DFT results

ordered Mg$_{0.5}$Cd$_{0.5}$I$_2$ (space group No. 10), nanosheet, 1 ML by LDA → IP 6.21 eV
P (space group P-3m1), sheet, 3 layers by HSEsol → IP 5.74 eV
CaAlSiN3 (space group P21), (100) surface, 4.9 Å film by LDA → IP 3.60 eV
Rb$_2$PdBr$_4$Cl$_2$ (space group No. 139), (101) surface, t$_{film}$ = 17.6 Å by rev-vdW-DF2 → IP 6.19 eV
CoS2O6F2 (space group P-3), sheet, 1 layer by r2SCAN+rVV10 → IP 6.43 eV
Mg$_2$CdO$_3$ (space group No. 9), (010) surface, t$_{film}$ = 5.0 Å by r2SCAN → IP 5.52 eV
CdTe (space group No. 136), (100) surface, t$_{film}$ = 11.9 Å by HSE06 → IP 5.88 eV; vs lab value: CdTe (F-43m): ionisation energy 5.8 eV
Zr2N2O (space group I4/mmm), (101) surface, 3.8 Å film by r2SCAN → IP 5.29 eV